Calculated properties

When an O atom (neighbours Ga at 2.04 Å (which has 5 O), Zn at 2.06 Å (4 O), In at 2.11 Å (4 O), In at 2.26 Å (6 O); 2.77 Å from the defect) at an O vacancy (charge +2; the missing O was bonded to 1 In, 1 Ga and 1 Zn; nearest metals In at 2.3 Å, Zn at 2.7 Å, Zn at 2.7 Å, Ga at 3.2 Å and Ga at 3.4 Å) in amorphous 4:2:3 indium-gallium-zinc oxide is calculated with LAK ΔSCF on r2SCAN geometries (remark: not checked against measurements; a learned potential made the glass; includes a lasting rearrangement of the glass; without the cell's charged background, about 0.2 eV higher per unit of positive charge), the core-level O 1s binding-energy shift (relative to its element's mean in the defect-free film) is 0.12 eV.

We ran r2SCAN+rVV10 on r2SCAN geometries on one additional Ni atom in an amorphous SiO2 network carrying one OH group per six Si atoms (q = +2, midgap Fermi level, mean over the most stable site in each supercell) (remark: not checked against measurements; the glass is a bond-switching model) and found that its solution energy (against bulk Ni) is 3.16 eV and its solution energy (against a free Ni atom) is -1.69 eV.

We ran DFT-HSE06 on the Ge–Zn complex (Ge_Si–Zn_Si) in diamond cubic Si (M_tot = 1 μ_B at q = -1, M_tot = 0 μ_B at q = -2) (remark: such values missed their lab check) and found that its relaxation energy (charge -1, from the geometry of charge -2) is 0.14 eV, its Huang Rhys factor (charge -1, from the geometry of charge -2) is 6.3, its effective phonon energy (charge -1, along the -1/-2 configuration coordinate) is 22 meV, its relaxation energy (charge -2, from the geometry of charge -1) is 0.18 eV, its Huang Rhys factor (charge -2, from the geometry of charge -1) is 6.8 and its effective phonon energy (charge -2, along the -1/-2 configuration coordinate) is 27 meV.

When the etch step *Ti + *OH + HBr(g) → *Ti-Br + H2O(g) (HBr turning OH into H2O; once the site has reacted with 1 HBr) on clean anatase TiO2 (001) slab (1.28 nm² slab cell) is calculated with HSE06-D3(BJ)//r2SCAN+rVV10 (remark: not checked against measurements; other bonds change too; the surface is metastable, as it has a lower form), the reaction energy (from the separated reactants to the separated products, at the best site found) is -0.32 eV.

When rutile GeO2 (P42/mnm) with Sb on 4.17% of the Ge sites (1.5×10²¹ cm⁻³) (periodic array of neutral dopants, at the undoped r2SCAN lattice, no spin-orbit coupling) is calculated with HSE06 on r2SCAN geometries (remark: not checked against measurements), the dopant scattering potential for electrons (rms matrix element times cell volume, between states 0.73 Å⁻¹ apart and 1.54 eV from the band edge) is 110 eV Å³.

When an O atom (in HO4Ru; bonded to Ru) of reacted RuO4 (turned into HO4Ru (with H from the slab, on Ge)) on OH/H-terminated Ge(100)-(2×1) (one of each per dimer, all OH on the same side of the dimer row) (coverage 0.78 × 10¹⁴ cm⁻²) is calculated with HSE06 ΔSCF on r2SCAN+rVV10 geometries (remark: its lab check passed, but had no case like this; other products may be lower; less sure, as electrons probably drifted into a level that the hole pulls down), the core-level O 1s binding energy (from the vacuum level of the adsorbate-free surface, calibrated to one measured line) is 535.15 eV.

When the Cl–Si complex (Cl_O–Si_Al) in alpha-Al2O3 (charge +1, spin 1/2, about C1 symmetry, nucleus: Al with 5 O at 1.78 to 2.01 Å and 1 Cl at 2.12 Å, 4.1 Å from the atom with the most spin) is calculated with DFT-HSE06 (remark: this charge is never the stable one; the isotropic part lacks core polarization), the principal ²⁷Al hyperfine value (smallest in size) is 18.5 MHz, the principal ²⁷Al hyperfine value (middle in size) is 18.8 MHz and the principal ²⁷Al hyperfine value (largest in size) is 23.2 MHz.

When a shorted BaTiO3-based FeCAP (P4mm phase, (001) orientation) with Pt(001) electrodes (17 cation planes thick, ending in BaO, fcc Pt strained to fit the film, abrupt single-domain model, with Pb in place of all the outermost cations at its top interface, at the top electrode) is calculated with LDA on r2SCAN+rVV10 geometries (remark: the same calculation in r2SCAN+rVV10 missed its lab check; includes any change in the interface's bonding), the change in the electron barrier on polarization switching (pointing away from the electrode minus toward it) is 0.27 eV.

When an In atom (bonded to 6 O at 2.11 to 2.55 Å) in amorphous oxide of In and Zn in the atomic ratio 1:3 (undefected host, quenched structure no. 7) is calculated with HSE06 on r2SCAN geometries (remark: such values missed their lab check, which had only other elements; a learned potential made the glass), the quadrupole coupling C_Q of ¹¹⁵In is 324 MHz.

When t-phase HfO2 (space group P42/nmc) with 6.25 cation% Ca and 12.5 cation% Ta (stress-free, Hf26Ta4Ca2O64 SQS supercell, one configuration) is calculated with r2SCAN+rVV10 (remark: the tetragonal cell is distorted, and is tetragonal only on average), the effective coordination number of Ta is 5.5, the mean bond length of Ta is 1.976 Å, the effective coordination number of Hf is 6.3, the mean bond length of Hf is 2.119 Å, the effective coordination number of Ca is 7.5 and the mean bond length of Ca is 2.350 Å.

We ran DD-PBE0 on HSE06 geometries on the O–Zr complex (O_N–Zr_Al) in wurtzite AlN (charge 0, spin 1, about Cs symmetry, nucleus: Al with 1 O at 1.82 Å and 3 N at 1.85 to 1.88 Å, 3.21 Å from the atom with the most spin, mean of 2 alike) (remark: the ground state is unsure) and found that its quadrupole coupling eQVzz/h of ²⁷Al is 9.14 MHz and its net spin on the atom (in its Voronoi cell) is 0.009 electrons.

When Sb incorporated on the Ga sublattice (Sb_Ga) in zinc-blende GaP (charge -1, spin 1/2, about C3v symmetry, nucleus: P with 4 Ga at 2.36 to 2.37 Å, 3.85 Å from the atom with the most spin, mean of 3 alike) is calculated with PBEsol on HSE06 geometries, the net spin on the atom (in its Voronoi cell) is 0.013 electrons.

We ran DFT-r2SCAN on an O atom (bonded to 3 Ga at 1.83 to 2.10 Å) in amorphous Ga2O3 (defect-free, quenched sample 5) (remark: such values missed their lab check; a learned potential made the glass) and found that its quadrupole coupling C_Q of ¹⁷O is 2.68 MHz and its field-gradient asymmetry η is 0.23.

When the first transition state in the aqueous cleavage of the B-O bond of B(OH)F-OSi(OH)3 (a cluster model of borosilicate glass) by HF2⁻ with NH4⁺ (3 further explicit waters, etchant at 1 mol/L, its parts already together, associative path; at this point: B-F forms) is calculated with B3LYP-D4/C-PCM, the B-O distance (bond to the leaving group) is 1.380 Å, the magnitude of the imaginary frequency is 244 cm-1, the B-F distance (forming bond) is 1.987 Å and the angle between the forming bond and the bond to the leaving group is 99 degrees.

We ran LAK on r2SCAN geometries on an O atom (bonded to 3 Ga; 3.75 Å from the defect) at an O vacancy (charge 0; the missing O was bonded to 2 Ga and 1 Zn; nearest metals Ga at 1.6 Å, Ga at 1.7 Å, Zn at 2.6 Å, Ga at 3.0 Å and Ga at 3.3 Å) in amorphous oxide of Ga and Zn in the atomic ratio 5:1 (remark: such values missed their lab check; a learned potential made the glass) and found that its quadrupole coupling C_Q of ¹⁷O is 5.08 MHz.

We ran DFT-r2SCAN on an interstitial C atom (C_i) in WN (space group Pm-3m, No. 221) (most favorable position, C 6-fold coordinated by W) (remark: rough, from a coarse k-mesh) and found that its relaxation volume is 4.1 Å³.

When the recoil ejection of OH from the surface of rearranged form of amorphous HfO2 with F, then modified (added HF: 0.8 per nm²) (1.19 nm² cell, 0 K, initial velocity along the outward normal given to the whole OH unit, which is anchored by 2 O-Hf bonds and whose O sits 2.52 Å below the top atom) is calculated with r2SCAN molecular dynamics (remark: not checked against measurements; a learned potential made the glass; the threshold for a recoil of one of its atoms alone could be quite different), the threshold recoil energy is 10.7 eV and the ratio of the threshold recoil energy to the frozen-atom removal energy is 1.63.

We ran DD-RSH-CAM on Bi incorporated on the Ge sublattice (Bi_Ge) in Ge4Se3S (space group P-1, No. 2) (at the 2i position of the ordered alloy, a site surrounded by 1 S and 2 Se atoms at 2.53 Å on average) and found that its distance from the Bi atom to its nearest neighbour, S (charge +1) is 2.62 Å, its displacement of the Bi atom from the lattice site (charge +1) is 0.16 Å, its distance from the Bi atom to its nearest neighbour, Se (charge -1) is 2.84 Å and its displacement of the Bi atom from the lattice site (charge -1) is 0.52 Å.

When the ligand transfer Cl* + HCOOH → HCOO* + HCl, which hands HCOO to a top Cu atom (originally bonded to 3 Cl) on (110) CuCl (1.60 nm² slab cell) is calculated with r2SCAN+rVV10 (remark: the whole slab distorted, so it may not be the real surface), the zero-point correction to the activation barrier (from the adsorbed state) is -0.14 eV, the zero-point correction to the transition-state energy (relative to the separated reactants) is -0.10 eV, the zero-point correction to the adsorption energy before reaction is 0.04 eV and the zero-point correction to the reaction energy (from the separated reactants to the separated products) is -0.12 eV.

When AlH3(N(CH3)3)* dissociation to AlH3* and N(CH3)3* on a molybdenum (110) surface precovered with 10.7 O nm⁻² (slab cell with a surface area of 1.12 nm²) is calculated with harmonic transition-state theory on RPBE//rev-vdW-DF2 (remark: the layer rearranges into a higher form than its reference, and a lower one may exist; an adsorbed state may be short-lived; it may split as it lands; the layer has a lower arrangement that the search missed; only an estimate, as no saddle converged; may be too fast, as any rise to the separated fragments isn't counted; further bonds break past the saddle), the log10 of the forward rate constant in s⁻¹ (200 °C) is 6.2, the log10 of the forward rate constant in s⁻¹ (300 °C) is 7.7 and the log10 of the forward rate constant in s⁻¹ (400 °C) is 8.7.

When the protolytic elimination of HBr from SiBr4 + HN(CH3)2 to form SiBr3N(CH3)2 in the gas phase is calculated with ωB97X-D3(BJ), the activation entropy at 298 K and 1 bar (from separated reactants, singlet path) is -171.2 J/(mol K) and the zero-point contribution to the activation enthalpy (from separated reactants, singlet path) is 5.6 kJ/mol.

When an In atom (bonded to 5 O; 3.51 Å from the defect) at interstitial H (charge -1; as a hydroxyl; nearest metals Zn at 2.5 Å, Zn at 2.6 Å, Ga at 2.7 Å, In at 2.7 Å and In at 2.8 Å) in amorphous In-Ga-Zn oxide (In:Ga:Zn = 5:1:6) is calculated with HSE06 on r2SCAN geometries (remark: such values missed their lab check, which had only other elements; a learned potential made the glass; it may ionize in a larger cell; metals trap two of the electrons, and in HSE06 such forms are almost never as stable as charge +1; includes a lasting rearrangement of the glass), the quadrupole coupling C_Q of ¹¹⁵In is 235 MHz.

We ran RPBE ΔSCF on r2SCAN+rVV10 geometries on a Cl atom (in BCl2; bonded to B) of the adsorbed product of the step BCl3 → BCl2* + Cl* on clean (111) surface of platinum (coverage 0.94 × 10¹⁴ cm⁻²) (remark: not checked against measurements; the program warned about the relaxation's electronic state; the product may have lower forms) and found that its core-level Cl 2p3/2 binding-energy shift (relative to Cl bonded to B in gaseous BCl3, after adding the adsorbate-free surface's work function) is -2.83 eV.

When polar orthorhombic (Pca21) HfO2 with Sc on 6.25% of the cation sites and P on 6.25% of the cation sites (stress-free, one quasi-random Hf28Sc2P2O64 cell, uniform polarization reversal with oxygen crossing the cation planes, through Pbcm) is calculated with HSE06 on r2SCAN+rVV10 geometries (remark: not checked against measurements), the switching barrier is 201.2 meV per formula unit.

When the reaction Sr-O + HCl → Sr-Cl + H-O of one molecule with one Sr-O bond in amorphous phase of SrTiO3 (typical Sr–O bond of 2.48 Å, with 6 O around the attacked Sr and 1 Ti plus 3 Sr on the leaving O, at angles of 99°, 110° and 149° to the bond, bare site) is calculated with r2SCAN+rVV10 (remark: a learned potential made the glass), the Bader charge of the attacked Sr is 1.61 e and the Bader charge of the leaving O is -1.30 e.

When the reaction SiH3N(CH3)2* → N(CH3)2* + SiH3* on Si-terminated MnP-type RhSi(011) (axes b < a < c) precovered with 3.8 CH2CHCH2 per nm² (slab cell with a surface area of 1.58 nm²) is calculated with harmonic transition-state theory on r2SCAN+rVV10//rev-vdW-DF2 (remark: the same calculation in rev-vdW-DF2 missed its lab check on clean surfaces' barriers; the layer has a lower arrangement that the search missed; the layer rearranges into a higher form than its reference, and a lower one may exist; any barrier to entering the layer is left out; only an estimate, as no saddle converged; may be too fast, as any rise to the separated fragments isn't counted), the log10 of the reaction probability per collision from the gas (300 °C, if the layer doesn't block it) is -0.5.

When the water-phase oxidation of Si-H in the SiGe model cluster SiH2(GeH3)-H by H2O2 with HF (3 more explicit waters, c(etchant) = 1 mol/L, etchant preassembled, oxidation in multiple steps) is calculated with ωB97M-V/SMD//B3LYP-D4 (remark: this method missed its lab check), the Gibbs energy barrier at 25 °C (largest rise from the reactants or any minimum reached first) is 141.0 kJ/mol and the log10 of the Eyring rate per bond in s⁻¹ (25 °C, 1 mol/L of preassociated etchant) is -11.9.

We ran rev-vdW-DF2 on a 6-atom magnesium nucleus on the clean MgO(100) surface (most stable configuration found, no reaction with the surface) (remark: the same calculation in r2SCAN+rVV10 missed its lab check; a larger cell may hold a lower, longer shape) and found that its binding energy per atom against isolated adatoms (positive if bound) is 0.21 eV, its energy to detach one atom as an isolated adatom is 0.30 eV, its energy per atom relative to the bulk metal is 0.80 eV, its binding energy per atom against free atoms (positive if bound) is 0.57 eV, its energy to split into adsorbed clusters of 4 and 2 atoms is 0.58 eV and its energy to split into adsorbed clusters of 3 and 3 atoms is 0.78 eV.

When the elementary step NH2* → NH* + H* on the Si termination of tetragonal WSi2(112) at 7.2 nm⁻² N precoverage (slab cell with a surface area of 1.24 nm²) is calculated with rev-vdW-DF2 (remark: the surface itself rearranges), the N-H distance in the transition state (breaking bond) is 1.43 Å, the magnitude of the transition state's imaginary frequency (rigid slab) is 1408 cm-1, the net Bader charge on the adsorbate in the transition state is -1.27 e and the zero-point correction to the forward barrier is -0.17 eV.

We ran RPBE on rescaled rev-vdW-DF2 geometries on tantalum replacing one silicon atom 4.6 Å beneath the C54-phase TiSi2(131) surface terminated by silicon and titanium (unit cell with a < b < c) (remark: the same calculation in rev-vdW-DF2 missed its lab check on pure metals) and found that its substitution energy (Ta taken from solid Ta, Si returned to solid Si) is 1.52 eV.

When O diffusion along the Σ17 (410)[001] symmetric tilt grain boundary in fcc Cu is calculated with RPBE (remark: the same calculation in r2SCAN missed its lab check), the energy of the substitutional O above the most stable state of O there is 0.29 eV and the energy of the interstitial O above the most stable state of O there is 0.00 eV.

When an In atom (bonded to 6 O at 2.07 to 2.42 Å) in amorphous oxide of In and Zn in the atomic ratio 5:1 (undefected host, quenched structure no. 3) is calculated with DFT-r2SCAN (remark: such values missed their lab check, which had only other elements; a learned potential made the glass), the quadrupole coupling C_Q of ¹¹⁵In is 144 MHz and the field-gradient asymmetry η is 0.88.